[HSE06] ScTeCl [Cmcm, no. 63]: theoretical direct band gap = 1.45 eV
[HSE06] ZrCu2Cl6 [P-1, no. 2]: theoretical direct band gap = 2.86 eV
[r2SCAN] K3V3O14As2 [P31m, no. 157]: theoretical direct band gap = 2.65 eV
[HSE06] ZrI2 [Pmn21, no. 31]: theoretical direct band gap = 0.75 eV [observed: band gap 0.1 eV (β (WTe2 type), approximate, electrical)]
[r2SCAN+rVV10] PtBa2I2 [R-3m, no. 166]: theoretical direct band gap = 2.46 eV
[HSE06] Li12NaKS7 [I4mm, no. 107]: theoretical direct band gap = 4.05 eV
[HSE06] Li2ZrN2 [P-3m1]: theoretical direct band gap = 3.59 eV, mass per unit volume = 4.42 g cm⁻³, energy above the lowest-energy combination of other phases = -115 meV per atom
[r2SCAN+rVV10] ordered LiSn0.5Ge0.5S2 [Ama2, no. 40]: theoretical direct band gap = 2.26 eV
[HSE06] NOClF2 [Cm, no. 8]: theoretical direct band gap = 2.91 eV
[r2SCAN] CsGeCl3 [R3m, no. 160]: theoretical direct band gap = 4.98 eV
[HSE06] CuCsO2 [Cmcm, no. 63]: theoretical direct band gap = 3.28 eV
[r2SCAN] CuPSe [Cmc21, no. 36]: theoretical direct band gap = 0.92 eV
[HSE06] HfBaF6 [R-3, no. 148]: theoretical direct band gap = 9.74 eV
[HSE06] LiScS2 [R-3m]: theoretical direct band gap = 3.64 eV
[HSE06] WTl2O4 [P-3m1, no. 164]: theoretical direct band gap = 4.24 eV
[HSE06+D3] InKS2 [R-3m, no. 166]: theoretical direct band gap = 3.42 eV, mass per unit volume = 3.98 g cm⁻³, energy above the lowest-energy combination of other phases = -59 meV per atom